[GGA-PBEsol] HfZrTi2O8 [Pmm2, orthorhombic], uniaxial strain ε = +3.6% along [001] (remark: without LO-TO splitting): highest zone-center phonon = 692 cm⁻¹